CCSD(T)//ωB97X-D3(BJ) gives the gas-phase reaction MoOF4 + SiH3NHSiH3 → Mo(N(SiH3)2)(OH)F4 (second reactant: a molecular model of an imide bridge; surface modeled: silicon nitride) (remark: not checked against measurements) a ΔH of reaction at 298 K of 62.5 kJ/mol.

PBE0-D3(BJ)//ωB97X-D3(BJ) gives the gas-phase proton-transfer reaction RhH(CO)4 + N2H4 → Rh(NH2NH)(CO)4 + H2 (remark: the same calculation in ωB97M-V missed its lab check on transition metals' reaction enthalpies; a species has a lower, rearranged form) a ΔH of reaction at 298 K of 99.7 kJ/mol.

CCSD(T)//PBE0-D3(BJ) predicts that the gas-phase reaction SiCl4 + H2O → SiCl3(OH) + HCl has an enthalpy change of the reaction at 298 K of -22.4 kJ/mol.

r²SCAN-D4//ωB97X-D3(BJ) predicts that the gas-phase proton-transfer reaction IrF6 + HI → IrF5I + HF (remark: the same calculation in ωB97M-V missed its lab check on transition metals' reaction enthalpies; strong spin-orbit coupling is left out) has a ΔH of reaction at 298 K of -64.0 kJ/mol.